ωB97X-V run on transition state for the gas-phase ligand-exchange reaction W(CH₃)₆ + BH₃ → WH(CH₃)₅ + BH₂CH₃, reaction path with 2S+1 = 1 finished: B-C distance (forming bond) = 2.49 Å, B-C Mayer bond order (forming bond) = 0.16